[SevenNet-0 (machine-learned potential)] tetragonal Sc2OS2 (P4/nmm), +2.4% biaxial strain parallel to (001): energy relative to the unstrained cell = 11.14 meV/atom, mean in-plane stress, positive in tension = 4.108 GPa
[SevenNet-l3i5 (machine-learned potential)] rhombohedral intermetallic VPt2Al4 (R-3m), +3% axial strain along [1-100] at fixed cross-section (remark: not the ground state): energy relative to the unstrained cell = 8.561 meV/atom, uniaxial stress, positive in tension = 5.668 GPa
[optB88-vdW] rhombohedral Cd3ZnS2Te2 (R3m), (0001) biaxial strain, ε∥ = +1%, ε⊥ = 0: energy relative to the unstrained cell = 2.002 meV/atom, mean in-plane stress, positive in tension = 1.013 GPa
[PET-OMAD-S (machine-learned potential)] cubic intermetallic CoIr3 (Pm-3m), +2.4% biaxial strain parallel to (001): energy relative to the unstrained cell = 27.46 meV/atom, mean in-plane stress, positive in tension = 13.34 GPa
[r2SCAN meta-GGA] monoclinic tantalum diarsenide (TaAs2) (C2/m), -2% biaxial strain parallel to (001): energy relative to the unstrained cell = 14.89 meV/atom, mean in-plane stress, positive in tension = -6.703 GPa
[AM05] simple cubic silicon, +0.75% biaxial strain parallel to (001) (remark: doubtful: the k-mesh, or the interpolation on it, may be too coarse): energy relative to the unstrained cell = 1.973 meV/atom, mean in-plane stress, positive in tension = 2.416 GPa
[PET-OMat-S (machine-learned potential)] orthorhombic Sr2TaNO3 (Immm), +1.5% biaxial strain parallel to (001): energy relative to the unstrained cell = 5.884 meV/atom, mean in-plane stress, positive in tension = 4.016 GPa
[PET-OMAD-S (machine-learned potential)] trigonal Sn4Si3Ge (P3m1), +0.75% biaxial strain parallel to (0001): energy relative to the unstrained cell = 1.100 meV/atom, mean in-plane stress, positive in tension = 0.850 GPa
[MACE-MPA-0 (machine-learned potential)] rhombohedral cadmium cyanamide (CdCN2) (R-3m), +1.2% shear, axes [11-20] and [0001]: energy relative to the unstrained cell = 0.106 meV/atom, shear stress = 0.205 GPa
[LDA+U] rock-salt ZnO (Fm-3m), -0.75% uniaxial strain along [001]: energy relative to the unstrained cell = 0.319 meV/atom, uniaxial stress, positive in tension = -1.418 GPa
[PET-OMat-S (machine-learned potential)] monoclinic barium vanadium oxide (BaV3O8) (C2/m), (001) biaxial strain, ε∥ = +2%, ε⊥ = 0: energy relative to the unstrained cell = 5.070 meV/atom, mean in-plane stress, positive in tension = 2.459 GPa
[rigid-ion Morse (force field)] antiferrodistortive strontium titanate, -0.75% biaxial strain parallel to (110) (remark: doubtful): energy relative to the unstrained cell = 1.121 meV/atom, mean in-plane stress, positive in tension = -2.000 GPa
[DFT (PBEsol)] trigonal SrTlO6I (P312), -3% [1-100] uniaxial strain: energy relative to the unstrained cell = 4.271 meV/atom, uniaxial stress, positive in tension = -2.865 GPa
[r2SCAN meta-GGA] monoclinic zirconium cobalt nitride (Zr8Co2N) (C2/m), +1.2% [010] uniaxial strain: energy relative to the unstrained cell = 1.223 meV/atom, uniaxial stress, positive in tension = 1.862 GPa
[DFT (PBEsol)] rhombohedral intermetallic Ta2V3W (R-3m), +1% biaxial strain parallel to (11-20): energy relative to the unstrained cell = 3.009 meV/atom, mean in-plane stress, positive in tension = 3.284 GPa
[PET-OMat-S (machine-learned potential)] tetragonal intermetallic TiMoCo3Pt3 (P-4m2), (001) biaxial strain, ε∥ = -2.25%, ε⊥ = 0: energy relative to the unstrained cell = 21.16 meV/atom, mean in-plane stress, positive in tension = -11.59 GPa
[r2SCAN+D3(BJ)] rhombohedral zinc indium sulfide (Zn2In2S5) (R3m), -0.75% biaxial strain parallel to (11-20): energy relative to the unstrained cell = 0.848 meV/atom, mean in-plane stress, positive in tension = -0.792 GPa
[PET-OMat-S (machine-learned potential)] trigonal In6P3AsSb2 (P3m1), +1% [0001] uniaxial strain: energy relative to the unstrained cell = 0.619 meV/atom, uniaxial stress, positive in tension = 0.699 GPa
[SevenNet-0 (machine-learned potential)] orthorhombic lithium magnesium bromide (Li2MgBr4) (Cmmm), -0.8% [010] uniaxial strain: energy relative to the unstrained cell = 0.094 meV/atom, uniaxial stress, positive in tension = -0.157 GPa
[PET-MAD-S 1.6 (machine-learned potential)] monoclinic Li2Au2SeS (C2/m), -0.5% biaxial strain parallel to (010): energy relative to the unstrained cell = 0.143 meV/atom, mean in-plane stress, positive in tension = -0.187 GPa
[vdW-DF2] Sn4Ge5Si5 (R3m), +2% biaxial strain in the (0001) plane, other dimensions held: energy relative to the unstrained cell = 7.202 meV/atom, mean in-plane stress, positive in tension = 2.040 GPa
[SevenNet-0 (machine-learned potential)] monoclinic gallium(III) selenide, +1% axial strain along [010] at fixed cross-section: energy relative to the unstrained cell = 0.339 meV/atom, uniaxial stress, positive in tension = 0.410 GPa
[TPSS] tetragonal Pb2SeS (P4/mmm), (001) biaxial strain, ε∥ = +1.5%, ε⊥ = 0: energy relative to the unstrained cell = 5.452 meV/atom, mean in-plane stress, positive in tension = 1.995 GPa
[r2SCAN meta-GGA] tetragonal copper indium telluride (CuInTe2) (I-42d), -2% biaxial strain parallel to (001): energy relative to the unstrained cell = 4.958 meV/atom, mean in-plane stress, positive in tension = -1.299 GPa